hexagonal GaN, Li on the Ga site (Li$_{Ga}$), in its lowest form at each charge; r²SCAN (remark: not checked against measurements); transition level above valence band (-1/-2) 0.72 eV; pressure coefficient of the transition level's height above the valence band (-1/-2) -3 meV/GPa; pressure coefficient of the transition level's depth below the conduction band (-1/-2) 38 meV/GPa
bixbyite O$_3$Y$_2$, Pb on the Y site (Pb$_{Y}$), on the 8a site with 6 O neighbours at a mean 2.28 Å; HSE (remark: spin-orbit coupling matters here, and is left out; the host's gap may be too narrow; this method missed its lab check); transition level above valence band (+1/-1) 2.60 eV; transition level below conduction band (+1/-1) 3.05 eV
Bi adatom on free-standing monolayer InSe; r2SCAN+rVV10 + SOC (remark: the same atoms are lower as another defect; such values missed their lab check); transition level above valence band (0/-1) 2.52 eV; transition level below conduction band (0/-1) -0.47 eV; transition level relative to the vacuum level (0/-1) -3.72 eV
Ti substitutional at the Se site of freestanding single-layer 2H-MoSe$_2$; dielectric-dependent range-separated hybrid r2SCAN (remark: such values missed their lab check); transition level above valence band (+1/0) 0.53 eV; transition level below conduction band (+1/0) 1.91 eV; transition level relative to the vacuum level (+1/0) -5.46 eV; transition level above valence band (0/-1) 2.21 eV; transition level below conduction band (0/-1) 0.22 eV; transition level relative to the vacuum level (0/-1) -3.77 eV
C_Se defect in freestanding single-layer 2H-WSe$_2$ at +2% biaxial strain; rev-vdW-DF2 (remark: such values missed their lab check); transition level above valence band (0/-1) 1.16 eV; transition level below conduction band (0/-1) 0.21 eV; transition level relative to the vacuum level (0/-1) -4.25 eV
MgO [Fm$\bar{3}$m], Co on the Mg site (Co$_{Mg}$); HSE (remark: less sure for a partly filled d or f shell; the host's gap may be too narrow; this method missed its lab check); transition level above valence band (+2/+1) 0.34 eV; transition level below conduction band (+2/+1) 6.20 eV; transition level above valence band (+1/0) 1.69 eV; transition level below conduction band (+1/0) 4.84 eV; transition level above valence band (0/-1) 5.10 eV; transition level below conduction band (0/-1) 1.44 eV
Si2ON2 [Cmc21], interstitial Ni; r2SCAN with HSE06 band edges (remark: a lower state may be missing; less sure for a partly filled d or f shell; an unsure finite-size correction; the host's gap may be too narrow); transition level above valence band (+2/+1) 1.45 eV; transition level below conduction band (+2/+1) 5.17 eV
α-quartz SiO2 [P3221], interstitial Pt, net spin 1 μB at charge +1 and 0 μB at charge 0; r²SCAN (remark: this method missed its lab check); transition level above valence band (+1/0) 2.61 eV; transition level below conduction band (+1/0) 4.00 eV
h-BN [P63/mmc], Cu on B's site; HSE (remark: less sure for a partly filled d or f shell; the host's gap may be too narrow; this method missed its lab check); transition level above valence band (+1/0) 0.14 eV; transition level below conduction band (+1/0) 5.37 eV; transition level above valence band (0/-1) 2.81 eV; transition level below conduction band (0/-1) 2.71 eV; transition level above valence band (-1/-2) 4.49 eV; transition level below conduction band (-1/-2) 1.02 eV
Cl on S's site beside Cl on S's site across the layer in free-standing monolayer 2H-MoS2; rev-vdW-DF2 (remark: such values missed their lab check); transition level above valence band (0/-1) 1.76 eV; transition level below conduction band (0/-1) -0.04 eV; transition level relative to the vacuum level (0/-1) -4.40 eV
O$_4$SnZn$_2$ [P4$_1$22], Au on the Zn site (Au$_{Zn}$), on the 4c site with 4 O neighbours at a mean 1.99 Å; r2SCAN with HSE06 band edges (remark: spin-orbit coupling matters here, and is left out; less sure for a partly filled d or f shell; the host's gap may be too narrow; this method missed its lab check); transition level above valence band (+2/+1) 0.74 eV; transition level below conduction band (+2/+1) 2.53 eV; transition level above valence band (+1/0) 1.15 eV; transition level below conduction band (+1/0) 2.12 eV; transition level above valence band (0/-1) 2.15 eV; transition level below conduction band (0/-1) 1.12 eV
monoclinic HfO2 [P21/c], As on Hf's site, net spin 1 μB at charge -4 and 0 μB at charge -5; HSE (remark: it has rearranged away from the named sites; one charge is never the lowest (negative U)); transition level above valence band (-4/-5) 4.60 eV; transition level below conduction band (-4/-5) 1.12 eV
substitutional N at the O site in a-InGaZnO with In:Ga:Zn = 3:2:1, at an O site originally bonded to Ga at 1.88 Å, Ga at 1.89 Å, In at 2.25 Å, In at 2.29 Å; r²SCAN (remark: a learned potential made the glass; not checked against measurements, and a related check on crystals missed; one site in one model); transition level above valence band (+1/-1) 0.68 eV
w-AlN, Ag interstitial defect (Ag$_{i}$); DD-RSH-CAM (remark: a lower state may be missing; less sure for a partly filled d or f shell; this method missed its lab check); transition level above valence band (+2/+1) 0.93 eV; transition level below conduction band (+2/+1) 5.47 eV
diamond-cubic Ge [Fd$\bar{3}$m], substitutional Co impurity (Co$_{Ge}$), in its lowest form at each charge; DD-r2SCAN; transition level above valence band (-1/-2) 0.32 eV; pressure coefficient of the transition level's height above the valence band (-1/-2) 19 meV/GPa; pressure coefficient of the transition level's depth below the conduction band (-1/-2) 29 meV/GPa [expt.: Ge (Fd-3m): defect level above the valence band 0.25 eV (for Co, acceptor, second of three levels)]
β-Si3N4 [P63/m], Zn on Si's site, in its lowest form at each charge; HSE (remark: not checked against measurements); transition level above valence band (-1/-2) 1.49 eV; pressure coefficient of the transition level's height above the valence band (-1/-2) 2 meV/GPa; pressure coefficient of the transition level's depth below the conduction band (-1/-2) 12 meV/GPa
hexagonal La$_2$O$_3$ [P$\bar{3}$m1], O-site vacancy (V$_{O}$), on the O site with 6 La neighbours at a mean 2.73 Å, net spin 1 μB at charge +1 and 0 μB at charge 0; DD-r2SCAN; transition level above valence band (+1/0) 4.65 eV; transition level below conduction band (+1/0) 1.38 eV
Co interstitial in a-HfSiO$_4$, mean over cells' lowest sites; r2SCAN+rVV10 on r2SCAN geometries (remark: not checked against measurements; a learned potential made the glass); transition level above valence band (+3/+2) 0.26 eV; transition level above valence band (+2/+1) 2.56 eV; transition level above valence band (+1/-1) 3.66 eV
rhombohedral YOF [R-3m], interstitial Ru; DD-RSH-CAM (remark: a lower state may be missing; less sure for a partly filled d or f shell; the host's gap may be too wide; this method missed its lab check); transition level above valence band (0/-2) 7.23 eV; transition level below conduction band (0/-2) 1.29 eV
Cu interstitial in a-TeO$_2$, mean over cells' lowest sites; PBEsol on r2SCAN geometries (remark: not checked against measurements; a learned potential made the glass); transition level above valence band (+2/+1) 0.92 eV; transition level above valence band (+1/-1) 1.65 eV
ordered Ga$_{0.125}$Al$_{0.875}$N [Cm], B on the Al site (B$_{Al}$), an ordered alloy, on the 4b site with 4 N neighbours at a mean 1.89 Å; HSE (remark: a charge may not be stable; the host's gap may be too narrow); transition level above valence band (+2/0) 0.04 eV; transition level below conduction band (+2/0) 5.19 eV
ordered PbZr$_{0.5}$Ti$_{0.5}$O$_3$ [R3m], vanadium on the Zr site; G0W0@r2SCAN + r2SCAN relaxation energies (remark: less sure for a partly filled d or f shell; the host's gap is unsure; not converged with the cell's size; not checked against measurements); transition level above valence band (+1/0) 2.23 eV
alpha-Al2O3 [R-3c], F on O's site next to a vacancy of Al, in its lowest form at each charge; HSEsol (remark: not checked against measurements); transition level above valence band (0/-1) 1.51 eV; pressure coefficient of the transition level's height above the valence band (0/-1) -1 meV/GPa; pressure coefficient of the transition level's depth below the conduction band (0/-1) 50 meV/GPa
Ru interstitial in a-Si$_4$O$_5$N$_2$, mean over cells' lowest sites; r2SCAN+rVV10 on r2SCAN geometries (remark: not checked against measurements; a learned potential made the glass); transition level above valence band (+2/+1) 0.39 eV; transition level above valence band (+1/0) 1.74 eV; transition level above valence band (0/-1) 2.84 eV